DFT results

We ran r2SCAN on the (100) surface of NiZrP2 [P4/nmm] (3.6 Å film) and found that its surface energy γ is 1.5 J m-2.
We ran PET-OMAD-S (machine-learned potential) on anti-rutile dititanium nitride (110) (3.5 Å film) and found that its surface energy γ is 2.3 J m-2.